Crystal	System	Theory	Remark	Result
a-InGaZnO (In:Ga:Zn = 1:2:1)	O atom (bonded to 1 In, 2 Ga and 1 Zn at 1.85 to 2.49 Å), defect-free, quenched sample 3	LAK on r2SCAN geometries	such values missed their lab check; a learned potential made the glass	¹⁷O NMR quadrupolar coupling parameter C_Q 2.06 MHz
a-Al₂O₃ (7.2 OH/nm²)	B2H6 adsorbed, 1.11 nm² cell	transition-state theory on ωB97M-V//r2SCAN+rVV10	not checked against measurements; includes a surface proton's move; one patch of a glass that a learned potential made; the slab has a lower form	activation energy of non-dissociative desorption at 250 °C (Arrhenius) 0.44 eV; log10 of the molecular desorption rate constant in s⁻¹ at 150 °C 9.8; log10 of the molecular desorption rate constant in s⁻¹ at 250 °C 10.9; log10 of the molecular desorption rate constant in s⁻¹ at 350 °C 11.5; log10 of the molecular desorption rate constant in s⁻¹ at 450 °C 12.0